Computed values

| Formula | Space group | Method | Result |
|---|---|---|---|
| Cs3InBi2 | Ibam | r²SCAN+rVV10 | avg. Bader charge (Cs) 0.67 e; avg. Bader charge (In) 0.28 e; avg. Bader charge (Bi) -1.15 e |
| Mg3BN3 | P4/mmm | r²SCAN | avg. Bader charge (Mg) 1.71 e; avg. Bader charge (B) 2.14 e; avg. Bader charge (N) -2.42 e |
| AgAlBr3Cl | P1 | r²SCAN+rVV10 | avg. Bader charge (Ag) 0.52 e; avg. Bader charge (Al) 2.38 e; avg. Bader charge (Br) -0.71 e; avg. Bader charge (Cl) -0.78 e |
| ScCo2 | P63/mmc | r²SCAN | avg. Bader charge (Sc) 1.47 e; avg. Bader charge (Co) -0.74 e |
| CsLiAgCl3 | Cmcm | r²SCAN+rVV10 | avg. Bader charge (Cs) 0.87 e; avg. Bader charge (Li) 0.90 e; avg. Bader charge (Ag) 0.57 e; avg. Bader charge (Cl) -0.78 e |
| Fr8Br3Cl5 | R-3m | r²SCAN+rVV10 | avg. Bader charge (Fr) 0.86 e; avg. Bader charge (Br) -0.84 e; avg. Bader charge (Cl) -0.87 e |
| Ba6Ag3O | Cmc21 | r²SCAN | avg. Bader charge (Ba) 1.07 e; avg. Bader charge (Ag) -1.64 e; avg. Bader charge (O) -1.49 e |
| Rb3LiMn2Br8 | P-3m1 | r²SCAN+U+rVV10 | avg. Bader charge (Rb) 0.87 e; avg. Bader charge (Li) 0.91 e; avg. Bader charge (Mn) 1.30 e; avg. Bader charge (Br) -0.77 e |
| NbV2Ir3 | P4/mmm | r²SCAN | avg. Bader charge (Nb) 1.15 e; avg. Bader charge (V) 1.25 e; avg. Bader charge (Ir) -1.22 e |
| Y2MgSe4 | Pnma | r²SCAN+rVV10 | avg. Bader charge (Y) 2.00 e; avg. Bader charge (Mg) 1.65 e; avg. Bader charge (Se) -1.41 e |
| AuAlTe | C2/m | r²SCAN+rVV10 | avg. Bader charge (Au) -1.49 e; avg. Bader charge (Al) 2.05 e; avg. Bader charge (Te) -0.57 e |
| Mg2PN3 | Cmc21 | r²SCAN | avg. Bader charge (Mg) 1.71 e; avg. Bader charge (P) 3.56 e; avg. Bader charge (N) -2.33 e |
| Ba2Ag3Ga4Sn | P-4m2 | r²SCAN | avg. Bader charge (Ba) 1.25 e; avg. Bader charge (Ag) -0.58 e; avg. Bader charge (Ga) -0.12 e; avg. Bader charge (Sn) -0.26 e |
| VNiSi | P21/m | r²SCAN | avg. Bader charge (V) 1.08 e; avg. Bader charge (Ni) -0.68 e; avg. Bader charge (Si) -0.40 e |
| Pb2(HF2)F3 | Cmcm | r²SCAN+rVV10 | avg. Bader charge (Pb) 1.61 e; avg. Bader charge (H) 0.74 e; avg. Bader charge (F) -0.79 e |
| La5Au2Sb | I4/mcm | r²SCAN | avg. Bader charge (La) 1.16 e; avg. Bader charge (Au) -1.95 e; avg. Bader charge (Sb) -1.88 e |